{"compound": "boron monoarsenide", "space_group": "F4̄3m, No. 216", "system": "Ge_B at the B core of the 30° Shockley partial dislocation, Burgers vector 1/6⟨112⟩, line along ⟨110⟩, glide plane (111), core structure: glide set, with its core atoms paired along the line, one defect per 13.5 Å of line", "method": "DFT (r2SCAN)", "dNN(Ge) at the dislocation core, q = +1 [Å]": 2.10, "Löwdin charge on Ge at the dislocation core in charge state +1 [e]": 0.25, "distance of the lowest-energy site from the dislocation core centre, charge state +1 [Å]": 0.4, "ΔV/V (Voronoi) of its most favorable site in the clean core (q = +1) [%]": -8.0}
{"compound": "zinc-blende GaAs", "space_group": "F-43m", "system": "S on As's site next to a vacancy of As, net spin 0 μB at charge 0 and 1 μB at charge -1", "method": "DFT (r2SCAN)", "remark": "the same atoms are lower as another defect; it has rearranged away from the named sites; one vibration describes it poorly; such barriers missed their lab check, and real ones can be far lower", "ΔEb for electron capture, q = 0 (classical, from potential energy curves along the configuration coordinate) [eV]": 0.11}
{"compound": "HCOO on acac-precovered Mo(321) (1.8 acac/nm²)", "system": "1.67 nm² cell, acac: acetylacetonate", "method": "RPBE//rev-vdW-DF2", "remark": "the same calculation in rev-vdW-DF2 missed its lab check on clean surfaces; the layer has a lower arrangement that the search missed; the clean surface's cell may differ in width", "change in adsorption energy relative to the clean surface (positive = weaker binding) [eV]": 0.53}
{"compound": "a-HfO₂-coated WS₂ monolayer", "system": "O atom (bonded to 4 Hf at 2.07 to 2.34 Å; 2.4 Å from the defect's centre; 6.1 Å into the amorphous HfO2 from the other interface) at an O vacancy (charge 0; 6.2 Å into the amorphous HfO2 from the interface) in a stack", "method": "HSE06 on HSE06+D3(BJ) geometries", "remark": "one small model of the interface", "q_IAO(O) in the ground state [e]": -0.77}
{"compound": "α-quartz SiO₂(0001) bearing 9.7 geminal silanols/nm² in which 9.7 OH/nm² were exchanged for Cl", "system": "recoil ejection of OSiCl3 from the surface, outward momentum normal to the surface imparted to the entire OSiCl₃ moiety, attached via 1 O–Si bond with its O lying 2.95 Å beneath the topmost atom, 1.44 nm² simulation cell, 0 K", "method": "DFT (r2SCAN)", "remark": "not checked against measurements", "unrelaxed binding energy of OSiCl₃ (cost of removal as a neutral unit, all atoms fixed) [eV]": 5.68}
{"compound": "an O vacancy near the interface of amorphous Y2O3 on amorphous SiO2", "system": "1.3 Å into the amorphous SiO2 from interface 1, at a site bonded to 2 Si + 1 Y", "method": "hybrid DFT (HSE06)", "remark": "one site in one model; includes a wider rearrangement of the stack; not converged with the cell's size; this method missed its lab check", "effective Hubbard correlation energy U of the defect at charge +1 [eV]": -1.04}
{"compound": "ligand redistribution Pt(CH₃)Cl(CO)₂(g) + Al(CH₃)₃(g) → Pt(CH₃)₂(CO)₂(g) + Al(CH₃)₂Cl(g)", "method": "PBE0-D3(BJ)//ωB97X-D3(BJ)", "remark": "not checked against measurements", "enthalpy change of the reaction at 298 K [kJ/mol]": -72.2}
{"compound": "α-aluminium oxide", "system": "oxygen vacancy neighboring a carbon dopant on an aluminum site, spin magnetic moments of 1 and 0 μB in charge states +2 and +1, respectively", "method": "DD-r²SCAN + one-dimensional multiphonon theory with HSE06 coupling", "remark": "one charge is never the lowest (negative U); a lower electronic state was found; one vibration describes it poorly; such values missed their lab check badly, and real capture can be far faster", "hole-capture cross section of the +1 charge state at 300 K, direct multiphonon process [cm²]": 2e-21}